First-principles data

r²SCAN+rVV10 run on Ca3Bi2Sb in P6_3/mcm finished: 11 component of the elastic stiffness tensor in Voigt notation = 60.2 GPa, 12 component of the elastic stiffness tensor in Voigt notation = 33.4 GPa, 13 component of the elastic stiffness tensor in Voigt notation = 19.6 GPa, 33 component of the elastic stiffness tensor in Voigt notation = 87.4 GPa, 44 component of the elastic stiffness tensor in Voigt notation = 22.4 GPa
r²SCAN+rVV10 run on Cs6AlSb3 in P2_1/m finished: 46 component of the elastic stiffness tensor in Voigt notation = -0.8 GPa
r²SCAN+rVV10 run on C3H19NNa2O12P2 in P-1 finished: 45 component of the elastic stiffness tensor in Voigt notation = -1.5 GPa, 46 component of the elastic stiffness tensor in Voigt notation = -0.4 GPa, 56 component of the elastic stiffness tensor in Voigt notation = 3.0 GPa
r²SCAN+rVV10 run on rock-salt lanthanum monoselenide finished: 11 component of the elastic stiffness tensor in Voigt notation = 188 GPa, 12 component of the elastic stiffness tensor in Voigt notation = 20.3 GPa, 44 component of the elastic stiffness tensor in Voigt notation = 16.7 GPa
r²SCAN+U run on V5W3O20 in P-1 finished: 24 component of the elastic stiffness tensor in Voigt notation = 0.4 GPa, 25 component of the elastic stiffness tensor in Voigt notation = -1.1 GPa, 26 component of the elastic stiffness tensor in Voigt notation = 0.3 GPa, 34 component of the elastic stiffness tensor in Voigt notation = 3.6 GPa, 35 component of the elastic stiffness tensor in Voigt notation = -0.4 GPa, 36 component of the elastic stiffness tensor in Voigt notation = 0.6 GPa
r²SCAN+U+rVV10 run on V6O5F19 in P1 finished: 44 component of the elastic stiffness tensor in Voigt notation = 27.9 GPa, 55 component of the elastic stiffness tensor in Voigt notation = 27.2 GPa, 66 component of the elastic stiffness tensor in Voigt notation = 36.0 GPa, 14 component of the elastic stiffness tensor in Voigt notation = -0.1 GPa, 15 component of the elastic stiffness tensor in Voigt notation = -0.2 GPa, 16 component of the elastic stiffness tensor in Voigt notation = -16.3 GPa
DFT (r2SCAN) run on Y8CuAg2 in C2/m finished: 11 component of the elastic stiffness tensor in Voigt notation = 78.7 GPa, 12 component of the elastic stiffness tensor in Voigt notation = 33.7 GPa, 13 component of the elastic stiffness tensor in Voigt notation = 40.3 GPa, 22 component of the elastic stiffness tensor in Voigt notation = 88.7 GPa, 23 component of the elastic stiffness tensor in Voigt notation = 35.8 GPa, 33 component of the elastic stiffness tensor in Voigt notation = 79.4 GPa
DFT (r2SCAN) run on Hf2Ta2Ru in I4/mmm finished: 11 component of the elastic stiffness tensor in Voigt notation = 266 GPa, 12 component of the elastic stiffness tensor in Voigt notation = 112 GPa, 13 component of the elastic stiffness tensor in Voigt notation = 131 GPa, 33 component of the elastic stiffness tensor in Voigt notation = 256 GPa, 44 component of the elastic stiffness tensor in Voigt notation = 75.3 GPa, 66 component of the elastic stiffness tensor in Voigt notation = 69.3 GPa
r²SCAN+rVV10 run on C6H4BrNO2Pb in C2/c finished: 44 component of the elastic stiffness tensor in Voigt notation = 11.2 GPa, 55 component of the elastic stiffness tensor in Voigt notation = 8.7 GPa, 66 component of the elastic stiffness tensor in Voigt notation = 13.0 GPa, 15 component of the elastic stiffness tensor in Voigt notation = -3.1 GPa, 25 component of the elastic stiffness tensor in Voigt notation = -5.8 GPa, 35 component of the elastic stiffness tensor in Voigt notation = -1.5 GPa
DFT (r2SCAN) run on Zr3Co2Rh in P4/mmm finished: 11 component of the elastic stiffness tensor in Voigt notation = 221 GPa, 12 component of the elastic stiffness tensor in Voigt notation = 116 GPa, 13 component of the elastic stiffness tensor in Voigt notation = 104 GPa, 33 component of the elastic stiffness tensor in Voigt notation = 238 GPa, 44 component of the elastic stiffness tensor in Voigt notation = 56.7 GPa, 66 component of the elastic stiffness tensor in Voigt notation = 60.2 GPa
DFT (r2SCAN) run on La3NiC4 in C2/m finished: 44 component of the elastic stiffness tensor in Voigt notation = 52.7 GPa, 55 component of the elastic stiffness tensor in Voigt notation = 35.0 GPa, 66 component of the elastic stiffness tensor in Voigt notation = 7.6 GPa, 15 component of the elastic stiffness tensor in Voigt notation = -30.8 GPa, 25 component of the elastic stiffness tensor in Voigt notation = 3.3 GPa, 35 component of the elastic stiffness tensor in Voigt notation = 12.8 GPa
DFT (r2SCAN) run on LuNi in Pnma finished: 11 component of the elastic stiffness tensor in Voigt notation = 120 GPa, 12 component of the elastic stiffness tensor in Voigt notation = 87.3 GPa, 13 component of the elastic stiffness tensor in Voigt notation = 65.7 GPa, 22 component of the elastic stiffness tensor in Voigt notation = 129 GPa, 23 component of the elastic stiffness tensor in Voigt notation = 87.0 GPa, 33 component of the elastic stiffness tensor in Voigt notation = 137 GPa